Computed values

[r²SCAN+rVV10] PtInTe4 (platinum indium telluride) (space group #10): calculated Eg = 0.00 eV
[r²SCAN] Ir4Zn3Ga intermetallic (space group #229), (3 1 0) slab: surface energy σ = 2.30 J/m2
[r²SCAN] L12 PtAu3 (space group Pm-3m), (111) surface (remark: on (111), nearest to Pt): ΔE‡_diss(H2S*, r²SCAN) = 0.45 eV, energy of the H2S dissociation transition state with the r2SCAN functional = -0.47 eV, DFT-r2SCAN energy of side-by-side H2S dissociation products = -0.84 eV
[r²SCAN] MgZn2O3 (magnesium zinc oxide) (space group #169), (11-20) slab: surface energy σ = 1.23 J/m2